r2SCAN meta-GGA predicts that trigonal Ag1 As1 O6 Te1 in P3̄1c, no. 163 has a B_0 of 92 GPa.